Formula	Space group	Functional	Ti 3d electron count per atom (filled states)	Ti 3d-band center vs. E_F (occupied states) [eV]	Mo 4d electron count per atom (filled states)	Mo 4d-band center vs. E_F (occupied states) [eV]
Ti5Mo3	Pmm2	DFT-r2SCAN	2.9	-1.29	5.5	-2.06